Simulation summary

* BP:Be (F-43m, [Be] = 1.3×10²¹ cm⁻³, 3.12% of the B sublattice), periodically repeated neutral dopants, lattice constants fixed at the undoped r2SCAN values, no SOC: HSE06 on r2SCAN geometries (remark: this method missed its lab check) calculated shift in band-gap energy when the undoped host is given as many holes, balanced by a uniform negative background charge -0.018 eV, optical mass m_opt with the acceptors replaced by host atoms and jellium at the same hole count 0.411 mₑ, unscreened plasma energy E_p of the host crystal with the same hole density compensated by jellium instead of dopant ions 2.12 eV
* AlAs:Be (F-43m, [Be] = 1.4×10²¹ cm⁻³, 6.25% of the Al sublattice), periodically repeated neutral dopants, lattice constants fixed at the undoped r2SCAN values, no SOC: HSE06 on r2SCAN geometries (remark: this method missed its lab check) calculated shift in band-gap energy when the undoped host is given as many holes, balanced by a uniform negative background charge 0.020 eV, optical mass m_opt with the acceptors replaced by host atoms and jellium at the same hole count 0.554 mₑ, unscreened plasma energy E_p of the host crystal with the same hole density compensated by jellium instead of dopant ions 1.84 eV
* InGaZnO4 (R3m) with P on 11.1% of the Ga sites (1.4×10²¹ cm⁻³), crystal with Ga and Zn in separate layers, periodic array of neutral dopants, at the undoped r2SCAN lattice, site symmetry m, no spin-orbit coupling: LAK on r2SCAN geometries (remark: the same calculation in HSE06 missed its lab check; another form is close in energy, and other methods may prefer it) calculated Δ(E_C − E_V) of the pristine host with the same density n of jellium-compensated electrons 0.033 eV, optical bandgap increase of the undoped host with as many excess electrons in a homogeneous neutralizing background 1.894 eV, electron optical mass in the jellium-doped pure host at equal carrier density 0.623 mₑ, unscreened plasma energy ħω_p of the undoped host at the same electron density in jellium 2.46 eV
* heavily doped Ge (Fd-3m) with V substituting for 1.56% of the host atoms (6.8×10²⁰ cm⁻³), neutral dopants in a periodic supercell, undoped r2SCAN lattice parameters, without SOC, CBM taken at L: TASK on r2SCAN geometries (remark: the same calculation in HSE06 missed its lab check; the band edge that is followed isn't the host's outermost in this method) calculated shift in band-gap energy when the undoped host is given as many holes, balanced by a uniform negative background charge 0.008 eV